Simulation summary

Formula & System & Theory & Remark & Result \\
\hline
gas-phase reaction Ru(C2H5)Cp(CO) + Si(NH2)4 → RuH(NHSi(NH2)3)(C2H5)Cp(CO) & second reactant: a molecular model of an amino group; surface modeled: silicon nitride & PW6B95-D3(BJ)//ωB97X-D3(BJ) & not checked against measurements; a species has a lower, rearranged form & molar reaction enthalpy Δ$_{r}$H at T = 298 K 73.3 kJ/mol \\
gas-phase oxidative addition Rh(acac) + N2H4 → Rh(acac)(NH2)2 & acac: acetylacetonate & ωB97M-V//ωB97X-D3(BJ) & this method missed its lab check on transition metals' reaction enthalpies; a ground state's spin is unsure & molar reaction enthalpy Δ$_{r}$H at T = 298 K -234.4 kJ/mol; Gibbs free energy of reaction at 100 °C and 1 bar -168.8 kJ/mol; Gibbs free energy of reaction at 200 °C and 1 bar -151.6 kJ/mol; Gibbs free energy of reaction at 300 °C and 1 bar -134.9 kJ/mol; Gibbs free energy of reaction at 400 °C and 1 bar -118.6 kJ/mol \\